Simulation summary

r²SCAN-D4//ωB97X-D3(BJ) run on gas-phase dissociative electron attachment e⁻ + BMe2(NH2) → BMe2 + NH2⁻ (remark: not checked against measurements) finished: 0 K thermochemical threshold energy = 4.96 eV
r²SCAN-D4//ωB97X-D3(BJ) run on gas-phase dissociative ionization e⁻ + Hthd → (CH3)2CC(OH)CHC(O)C(CH3)3 + CH3⁺ + 2 e⁻, parent molecule: 2,2,6,6-tetramethyl-3,5-heptanedione (enol) finished: 0 K thermochemical threshold energy = 12.86 eV
PBE0-D3(BJ)//ωB97X-D3(BJ) run on gas-phase ion-pair dissociation e⁻ + OsO₂F₂ → OsO₂F⁺ + F⁻ + e⁻ (remark: not checked against measurements) finished: 0 K thermochemical threshold energy = 10.41 eV
ωB97M-V//ωB97X-D3(BJ) run on reaction CuF(OH)(g) + e⁻ → CuF⁺(g) + OH(g) + 2e⁻ (remark: not checked against measurements) finished: 0 K thermochemical threshold energy = 13.15 eV
CCSD(T)//ωB97X-D3(BJ) run on electron-induced heterolytic cleavage of gas-phase P(SH) into the P cation and the SH anion (remark: not checked against measurements; a ground state's spin is unsure) finished: 0 K thermochemical threshold energy = 10.83 eV
PBE0-D3(BJ)//ωB97X-D3(BJ) run on dissociative electron ionisation of isolated Mo(C₆H₆)(CO) (products: Mo(C₆H₆), CO⁺, 2 e⁻) (remark: not checked against measurements) finished: 0 K thermochemical threshold energy = 16.16 eV
CCSD(T)//ωB97X-D3(BJ) run on gas-phase ion-pair dissociation e⁻ + Mo(O)H → MoH⁺ + O⁻ + e⁻ (remark: not checked against measurements; some of this molecule's thresholds have a large triples correction) finished: 0 K thermochemical threshold energy = 12.24 eV
B2GP-PLYP-D3(BJ)//ωB97X-D3(BJ) run on the gas-phase dissociative electron attachment e⁻ + TiH2F → TiH2⁻ + F (remark: not checked against measurements; a ground state's spin is unsure) finished: 0 K thermochemical threshold energy = 5.81 eV
PBE0-D3(BJ)//ωB97X-D3(BJ) run on the gas-phase ion-pair formation e⁻ + Mo(CO)(NH3) → Mo(CO)⁻ + NH3⁺ + e⁻ (remark: not checked against measurements; a ground state's spin is unsure) finished: 0 K thermochemical threshold energy = 10.44 eV
ωB97M-V//ωB97X-D3(BJ) run on gas-phase dissociative electron attachment e⁻ + SiMe2Et → SiMe2⁻ + C2H5 (remark: not checked against measurements) finished: 0 K thermochemical threshold energy = 2.06 eV
ωB97M-V//ωB97X-D3(BJ) run on dissociative electron ionisation of isolated W(CO)₂(NH₃) (products: W(CO)₂, NH₃⁺, 2 e⁻) (remark: not checked against measurements) finished: 0 K thermochemical threshold energy = 11.61 eV
B2GP-PLYP-D3(BJ)//ωB97X-D3(BJ) run on gas-phase dissociative electron attachment e⁻ + SiH3(OiPr) → SiH3 + OiPr⁻ (remark: not checked against measurements) finished: 0 K thermochemical threshold energy = 2.99 eV
PBE0-D3(BJ)//ωB97X-D3(BJ) run on gas-phase ion-pair formation e⁻ + MoO2Cl(OtBu) → MoOCl(OtBu)⁺ + O⁻ + e⁻ (remark: not checked against measurements) finished: 0 K thermochemical threshold energy = 12.64 eV
ωB97M-V//ωB97X-D3(BJ) run on gas-phase dissociative ionization e⁻ + Ta(NtBu)(NEtMe) → Ta(NEtMe)⁺ (rearranged) + NtBu + 2 e⁻ (remark: not checked against measurements; a ground state's spin is unsure) finished: 0 K thermochemical threshold energy = 12.36 eV
CCSD(T)//ωB97X-D3(BJ) run on dissociative attachment process e + MoOCl₃ → O + MoCl₃⁻ in the gas phase (remark: not checked against measurements; a large triples correction) finished: 0 K thermochemical threshold energy = 3.66 eV
PBE0-D3(BJ)//ωB97X-D3(BJ) run on gas-phase ion-pair formation e⁻ + RhCp(CO)(OH2) → RhCp(OH2)⁻ (as loosely held pieces) + CO⁺ + e⁻ (remark: not checked against measurements) finished: 0 K thermochemical threshold energy = 15.70 eV
ωB97M-V//ωB97X-D3(BJ) run on gas-phase dissociative electron attachment e⁻ + SiH2(NEtMe) → SiH(NEtMe) + H⁻ (remark: not checked against measurements) finished: 0 K thermochemical threshold energy = 1.28 eV
PBE0-D3(BJ)//ωB97X-D3(BJ) run on gas-phase dissociative ionization e⁻ + In(SiMe3)Cl2 → In(SiMe3)Cl + Cl⁺ + 2 e⁻ (remark: not checked against measurements) finished: 0 K thermochemical threshold energy = 16.87 eV
r²SCAN-D4//ωB97X-D3(BJ) run on the gas-phase dissociative ionization e⁻ + CF3COOH → CF2C(O)OH⁺ + F + 2 e⁻, parent molecule: trifluoroacetic acid finished: 0 K thermochemical threshold energy = 13.85 eV
PBE0-D3(BJ)//ωB97X-D3(BJ) run on dissociative electron ionisation of an isolated RhBr(CO) molecule giving neutral Rh(CO), Br⁺ and 2 outgoing electrons (remark: not checked against measurements) finished: 0 K thermochemical threshold energy = 14.65 eV
ωB97M-V//ωB97X-D3(BJ) run on dissociative attachment process e + InClI → Cl + InI⁻ in the gas phase (remark: not checked against measurements) finished: 0 K thermochemical threshold energy = 1.37 eV
r²SCAN-D4//ωB97X-D3(BJ) run on gas-phase dissociative electron attachment e⁻ + LaCl2(NHMe) → LaCl(NHMe) + Cl⁻ (remark: not checked against measurements) finished: 0 K thermochemical threshold energy = 1.80 eV
PBE0-D3(BJ)//ωB97X-D3(BJ) run on the gas-phase ion-pair formation e⁻ + SiF3(NCO) → SiF3⁺ + NCO⁻ + e⁻ (remark: not checked against measurements) finished: 0 K thermochemical threshold energy = 11.18 eV
B2GP-PLYP-D3(BJ)//ωB97X-D3(BJ) run on the gas-phase dissociative electron attachment e⁻ + BMe → B + CH3⁻ (remark: not checked against measurements) finished: 0 K thermochemical threshold energy = 3.88 eV
r²SCAN-D4//ωB97X-D3(BJ) run on gas-phase dissociative electron attachment e⁻ + AcOEt → OEt⁻ + CH3CO, parent molecule: ethyl acetate (remark: not checked against measurements) finished: 0 K thermochemical threshold energy = 2.48 eV
r²SCAN-D4//ωB97X-D3(BJ) run on gas-phase ion-pair formation e⁻ + PH2(NHtBu) → PH(NHtBu)⁺ + H⁻ + e⁻ (remark: not checked against measurements) finished: 0 K thermochemical threshold energy = 9.09 eV
ωB97M-V//ωB97X-D3(BJ) run on the gas-phase dissociative ionization e⁻ + Si(SiH3)F → Si(SiH3) + F⁺ + 2 e⁻ (remark: not checked against measurements) finished: 0 K thermochemical threshold energy = 23.47 eV
PBE0-D3(BJ)//ωB97X-D3(BJ) run on gas-phase dissociative ionization e⁻ + InMe(hfac) → InMe⁺ + hfac + 2 e⁻, hfac: hexafluoroacetylacetonato (remark: not checked against measurements) finished: 0 K thermochemical threshold energy = 10.02 eV
B2GP-PLYP-D3(BJ)//ωB97X-D3(BJ) run on dissociation of an isolated BOF₂ molecule into BOF and F⁻ upon capture of a free electron (remark: not checked against measurements) finished: 0 K thermochemical threshold energy = -0.28 eV
CCSD(T)//ωB97X-D3(BJ) run on the gas-phase ion-pair formation e⁻ + BiBr → Bi⁺ + Br⁻ + e⁻ (remark: not checked against measurements; an atom's spin-orbit lowering may be too small) finished: 0 K thermochemical threshold energy = 6.52 eV
PBE0-D3(BJ)//ωB97X-D3(BJ) run on gas-phase ion-pair dissociation e⁻ + MoCl₃ → MoCl₂⁺ + Cl⁻ + e⁻ (remark: not checked against measurements) finished: 0 K thermochemical threshold energy = 9.07 eV
CCSD(T)//ωB97X-D3(BJ) run on dissociative electron ionisation of isolated H₂SO₄ (products: SO₂(OH), OH⁺, 2 e⁻), parent molecule: sulfuric acid (remark: not checked against measurements) finished: 0 K thermochemical threshold energy = 16.82 eV